MnCo2Ge in Fm-3m, -4.5% biaxial strain in the (001) plane
functional: r²SCAN+rVV10
mean density of states in a window of roughly ±0.2 eV centred on E_F: 0.306 states/eV per atom
average band velocity magnitude at E_F: 5.356 10⁵ m/s
spin polarisation near the Fermi level: 83.59 %
maximum atom-resolved spin moment: 3.163 μB
strain energy per atom: 44.72 meV atom⁻¹
mean in-plane normal stress in the tension-positive convention: -13.96 GPa
measured: unstrained MnCo2Ge (L21, Fm-3m): ordered moment = 3.6 μB (for Mn)

orthorhombic Zr2TiN3 in Immm, #71
functional: PBEsol
mean density of states in a window of roughly ±0.2 eV centred on E_F: 0.391 states/eV per atom
Hill-averaged shear modulus G_H: 164.7 GPa
Young's modulus (Voigt–Reuss–Hill average): 410.8 GPa
ħω_p (directional average): 7.788 eV
directionally averaged resistivity–mean free path product: 6.786 10⁻¹⁶ Ω m²
isotropic Poisson ratio (VRH): 0.247

Ni4Zn3Al in I4/mmm, at 5 GPa
functional: PBEsol
mean density of states in a window of roughly ±0.2 eV centred on E_F: 0.345 states/eV per atom

cubic Cu4Si in Im-3m, #229
functional: HSE06
mean density of states in a window of roughly ±0.2 eV centred on E_F: 0.143 states/eV per atom

tetragonal YZn2Ge in P4/mmm, #123, (001) in-plane biaxial strain of +0.8%
functional: HSE06
mean density of states in a window of roughly ±0.2 eV centred on E_F: 0.235 states/eV per atom
average band velocity magnitude at E_F: 10.71 10⁵ m/s
strain energy per atom: 1.453 meV atom⁻¹
mean in-plane normal stress in the tension-positive convention: 1.499 GPa

orthorhombic V5Ni in Cmmm, #65
functional: HSE06
mean density of states in a window of roughly ±0.2 eV centred on E_F: 0.672 states/eV per atom
Hill-averaged shear modulus G_H: 63.12 GPa
Young's modulus (Voigt–Reuss–Hill average): 172.1 GPa
isotropic Poisson ratio (VRH): 0.363
isotropic aggregate V_P: 6.521 km s⁻¹
isotropic aggregate V_S: 3.020 km s⁻¹

orthorhombic TaNbRu in Fmmm, #69
functional: HSE12s+SOC
mean density of states in a window of roughly ±0.2 eV centred on E_F: 0.714 states/eV per atom

orthorhombic MoGe in Cmcm, #63, keeping the MoSi lattice
functional: PBEsol
mean density of states in a window of roughly ±0.2 eV centred on E_F: 0.580 states/eV per atom
average band velocity magnitude at E_F: 3.596 10⁵ m/s
ħω_p (directional average): 4.205 eV
directionally averaged resistivity–mean free path product: 12.48 10⁻¹⁶ Ω m²

tetragonal TaVCrRu in P4mm, #99
functional: HSE06
mean density of states in a window of roughly ±0.2 eV centred on E_F: 0.221 states/eV per atom
average band velocity magnitude at E_F: 4.922 10⁵ m/s
Hill-averaged shear modulus G_H: 127.8 GPa
Young's modulus (Voigt–Reuss–Hill average): 330.6 GPa
second-order elastic constant C11: 520.6 GPa
second-order elastic constant C12: 124.3 GPa

tetragonal Sr2MnO2Cl2 in I4/mmm, #139, -1.6% [001] uniaxial strain
functional: PBEsol+SOC
mean density of states in a window of roughly ±0.2 eV centred on E_F: 0.302 states/eV per atom
maximum atom-resolved spin moment: 4.080 μB
maximum absolute site-resolved orbital moment m_orb: 0.008 μB

V2NbSb in Ama2, on the lattice of Ti2NbSb
functional: r²SCAN
mean density of states in a window of roughly ±0.2 eV centred on E_F: 0.601 states/eV per atom

Pt in Fm-3m, +3% uniaxial strain along [001], other dimensions held
functional: HISS
mean density of states in a window of roughly ±0.2 eV centred on E_F: 1.319 states/eV per atom
average band velocity magnitude at E_F: 5.198 10⁵ m/s
strain energy per atom: 10.39 meV atom⁻¹
tension-positive uniaxial stress: 8.081 GPa

orthorhombic Mg2Ru3In in Cmmm, #65
functional: WC
mean density of states in a window of roughly ±0.2 eV centred on E_F: 1.396 states/eV per atom

cubic PtIrSi in F-43m, #216
functional: r²SCAN
mean density of states in a window of roughly ±0.2 eV centred on E_F: 0.286 states/eV per atom
average band velocity magnitude at E_F: 10.87 10⁵ m/s
Hill-averaged shear modulus G_H: 99.32 GPa
Young's modulus (Voigt–Reuss–Hill average): 264.2 GPa
second-order elastic constant C11: 490.1 GPa
second-order elastic constant C12: 143.8 GPa

rhombohedral AlPtS2 in R-3m, #166
functional: LDA
mean density of states in a window of roughly ±0.2 eV centred on E_F: 0.498 states/eV per atom
average band velocity magnitude at E_F: 4.212 10⁵ m/s

trigonal MgLaNi2Ge2 in P-3m1, #164
functional: LDA
mean density of states in a window of roughly ±0.2 eV centred on E_F: 0.634 states/eV per atom

1T-TaTe2 in P-3m1
functional: SCAN+rVV10
mean density of states in a window of roughly ±0.2 eV centred on E_F: 0.578 states/eV per atom
average band velocity magnitude at E_F: 5.258 10⁵ m/s

TaNiSi in P-62m
functional: HSE06
mean density of states in a window of roughly ±0.2 eV centred on E_F: 0.407 states/eV per atom

orthorhombic ordered ZnSe0.5Te0.5 in Pmmn, #59
functional: PBEsol
mean density of states in a window of roughly ±0.2 eV centred on E_F: 0.304 states/eV per atom
Hill-averaged shear modulus G_H: 33.53 GPa
Young's modulus (Voigt–Reuss–Hill average): 86.96 GPa
isotropic Poisson ratio (VRH): 0.297
isotropic aggregate V_P: 4.119 km s⁻¹
isotropic aggregate V_S: 2.215 km s⁻¹

TiTa4 in R-3m, -1.2% biaxial strain in the (0001) plane
functional: mBEEF
mean density of states in a window of roughly ±0.2 eV centred on E_F: 1.473 states/eV per atom
strain energy per atom: 4.569 meV atom⁻¹
mean in-plane normal stress in the tension-positive convention: -3.098 GPa

ScSbSe in P4/nmm
functional: HSE06
mean density of states in a window of roughly ±0.2 eV centred on E_F: 0.341 states/eV per atom
Hill-averaged shear modulus G_H: 45.27 GPa
Young's modulus (Voigt–Reuss–Hill average): 108.8 GPa
second-order elastic constant C11: 146.4 GPa
second-order elastic constant C12: 41.87 GPa
second-order elastic constant C13: 15.21 GPa

TaW2Nb in C2/m, on the lattice of TaW2Mo
functional: r²SCAN
mean density of states in a window of roughly ±0.2 eV centred on E_F: 0.705 states/eV per atom
average band velocity magnitude at E_F: 6.511 10⁵ m/s
ħω_p (directional average): 8.046 eV
directionally averaged resistivity–mean free path product: 6.481 10⁻¹⁶ Ω m²

cubic TaSn in P213, #198
functional: PBEsol
mean density of states in a window of roughly ±0.2 eV centred on E_F: 0.370 states/eV per atom

NiAs-type TiSe in P63/mmc, -2% biaxial strain in the (11-20) plane
functional: rVV10
mean density of states in a window of roughly ±0.2 eV centred on E_F: 0.711 states/eV per atom
strain energy per atom: 8.469 meV atom⁻¹
mean in-plane normal stress in the tension-positive convention: -3.863 GPa

TiNiGa in P-62m, +0.5% biaxial strain in the (10-10) plane
functional: r²SCAN
mean density of states in a window of roughly ±0.2 eV centred on E_F: 0.587 states/eV per atom
strain energy per atom: 0.621 meV atom⁻¹
mean in-plane normal stress in the tension-positive convention: 1.306 GPa

tetragonal BaIr2As2 in I4/mmm, #139
functional: PBEsol
mean density of states in a window of roughly ±0.2 eV centred on E_F: 0.549 states/eV per atom
Hill-averaged shear modulus G_H: 45.54 GPa
Young's modulus (Voigt–Reuss–Hill average): 118.0 GPa
second-order elastic constant C11: 199.7 GPa
second-order elastic constant C12: 86.92 GPa
second-order elastic constant C13: 59.12 GPa

SrZn2GaSi in I4mm, +2.4% uniaxial strain along [100], other dimensions held
functional: HSE06
mean density of states in a window of roughly ±0.2 eV centred on E_F: 0.208 states/eV per atom
strain energy per atom: 4.287 meV atom⁻¹
tension-positive uniaxial stress: 2.762 GPa

Al2ScPd2 in C2/m
functional: r²SCAN
mean density of states in a window of roughly ±0.2 eV centred on E_F: 0.352 states/eV per atom

Ta4WRu3 in P4/mmm
functional: PBEsol
mean density of states in a window of roughly ±0.2 eV centred on E_F: 0.905 states/eV per atom
Hill-averaged shear modulus G_H: 69.81 GPa
Young's modulus (Voigt–Reuss–Hill average): 192.8 GPa
second-order elastic constant C11: 326.5 GPa
second-order elastic constant C12: 283.1 GPa
second-order elastic constant C13: 197.7 GPa

trigonal Sb2Al2N3P in P3m1, #156
functional: rMS-RPBEl
mean density of states in a window of roughly ±0.2 eV centred on E_F: 0.343 states/eV per atom

orthorhombic MgZrCo in Cmcm, #63
functional: LDA (VWN)
mean density of states in a window of roughly ±0.2 eV centred on E_F: 0.693 states/eV per atom

Ga2NAs in R3m, at 3 GPa
functional: r²SCAN
mean density of states in a window of roughly ±0.2 eV centred on E_F: 0.106 states/eV per atom
directionally averaged resistivity–mean free path product: 55.97 10⁻¹⁶ Ω m²
in-plane ρλ product: 44.98 10⁻¹⁶ Ω m²